Simulation summary

According to PET-OMAD-S (machine-learned potential), B<sub>2</sub>PSb in R3m has a C<sub>44</sub> of 81.42 GPa, an isotropic Poisson ratio (VRH) of 0.221, a calculated Vickers hardness (empirical relation) of 13.31 GPa, a longitudinal sound velocity v<sub>l</sub> (polycrystalline) of 7.041 km s⁻¹, a transverse sound velocity v<sub>t</sub> of the polycrystalline aggregate of 4.212 km s⁻¹ and an elastic-constant Debye temperature T<sub>D</sub> of 568.2 K.
According to HISS, D022 VPd3 in I4/mmm (-2% biaxial strain in the (001) plane) (remark: doubtful) has an E<sub>strain</sub> of 7.597 meV/atom and a mean in-plane normal stress in the tension-positive convention of -3.698 GPa.
At the GGA-PBEsol level, K<sub>3</sub>TaS<sub>2</sub>Se<sub>2</sub> in Fmm2 shows an average volume per atom of 30.1 Å³ per atom.
According to PET-OMAD-S (machine-learned potential), HgIn2Te2Se2 in P2 has a bulk modulus of 30 GPa.
According to DD-PBE0+SOC, CaBO<sub>3</sub> in P1 has a calculated minimum vertical band gap of 8.733 eV.
At the WC level, GeSiC2 in P-4m2 (+1.2% biaxial strain in the (001) plane) shows a calculated minimum vertical band gap of 1.746 eV.
According to DFT-LDA, ScInAl2N4 in C2/m (-0.8% biaxial strain in the (100) plane) has a calculated bandgap energy of 1.80 eV.
At the r²SCAN level, TaPO in P2<sub>1</sub>/c shows a ρ of 8.786 g/cm3, an average nearest-neighbour interatomic distance of 2.155 angstrom, an a-axis length of 5.856 angstrom, a b-axis lattice constant of 5.639 angstrom, a cell parameter along the c axis of 5.274 angstrom and a lattice angle β of the conventional cell of 98.38 degrees.
At the r²SCAN level, HfMo<sub>2</sub>N in P4/nmm shows an average volume per atom of 13.8 Å³ per atom.
According to r²SCAN, wolframite-type ScTaO4 in P2/c (-3% uniaxial strain along [010], other dimensions held) has a softest optical mode frequency at q = 0 (negative if unstable) of 119.2 1/cm, a one-third of the trace of the high-frequency dielectric tensor of 4.692 and a long-wavelength refractive index n<sub>∞</sub> averaged over polarisation directions of 2.166.
According to r²SCAN, FrK<sub>3</sub>Br<sub>4</sub> in Cmmm (constrained to the FrRb<sub>3</sub>Br<sub>4</sub> lattice) (remark: without LO-TO splitting) has a maximum zone-center phonon frequency (no LO-TO splitting) of 112 1/cm.
At the DFT-LDA level, Al<sub>4</sub>PN<sub>3</sub> in Pm-3m shows a bulk modulus of 193 GPa.
According to PET-OMat-S (machine-learned potential), IrAsO<sub>4</sub> in I4<sub>1</sub>md has an average volume per atom of 10.8 Å³ per atom.
At the HSE level, Ca<sub>2</sub>Au in Cmce (under uniaxial strain of +1% in the [100] direction, other dimensions fixed) shows a D(E) averaged from about 0.2 eV below to about 0.2 eV above E<sub>F</sub> of 0.607 states/eV per atom.
According to HSE, BiSeO in I4/mmm (+2% uniaxial strain along [001]) has a calculated bandgap energy of 1.21 eV.
According to MACE-MPA-0 (machine-learned potential), MgHfPtZn in F-43m ((001) biaxial strain, ε = +0.75%) has an E<sub>strain</sub> of 0.880 meV/atom and a mean in-plane normal stress in the tension-positive convention of 1.094 GPa.
According to GGA-PBEsol, PtAu in P4/nmm has an in-plane ρ<sub>0</sub> × λ (⊥ c) of 6.947 10⁻¹⁶ Ω m², a (ρλ)_c of 11.01 10⁻¹⁶ Ω m² and an energy per atom referenced to the CuPt-type structure of 3.54 meV/atom.
According to PET-OMat-S (machine-learned potential), CaTiIrIn in F-43m has a longitudinal sound velocity v<sub>l</sub> (polycrystalline) of 4.030 km s⁻¹, a transverse sound velocity v<sub>t</sub> of the polycrystalline aggregate of 1.680 km s⁻¹ and an elastic-constant Debye temperature T<sub>D</sub> of 213.7 K.
According to r²SCANh+SOC, MgHg<sub>6</sub>Se<sub>5</sub>Te<sub>2</sub> in R3m (remark: doubtful: the gap is so narrow that the bands may be crossed or inverted) has a calculated minimum vertical band gap of 0.118 eV.
According to HSE, Co<sub>2</sub>N in Pnnm (+5.4% shear deformation between [001] and [100]) has a D(E) averaged from about 0.2 eV below to about 0.2 eV above E<sub>F</sub> of 0.415 states/eV per atom, an E<sub>strain</sub> of 10.37 meV/atom and a shearing stress (τ) of 6.999 GPa.
At the r²SCAN+SOC level, SrPt<sub>2</sub>Au<sub>3</sub> in P6/mmm shows an average volume per atom of 20.1 Å³ per atom.
According to r²SCAN, ordered LaSe<sub>0.5</sub>S<sub>1.5</sub> in Imm2 has a static ε<sub>r</sub> of 15.0.
At the PET-OMat-S (machine-learned potential) level, CrB-type NbB ((010) biaxial strain, ε = +3%) shows a softest optical mode frequency at q = 0 (negative if unstable) of 193.9 1/cm.
According to r²SCAN, TiTaB<sub>2</sub> in Amm2 has an EPC constant λ of 0.307 and an electron mean free path λ (300 K) of 9.710 nm.